| compound | space group | case | functional | remark | result |
|---|---|---|---|---|---|
| CdCl2 (cadmium chloride) | No. 166 | +1% strain applied along the [11-20] axis | PBE+D3(BJ) | without LO-TO splitting | highest-frequency Γ mode without LO–TO splitting 223 cm⁻¹ |
| NbMo7N8 | No. 156 | - | revPBE | - | electronic DOS in a window of about ±0.4 eV centered on the Fermi energy 0.444 states/eV per atom |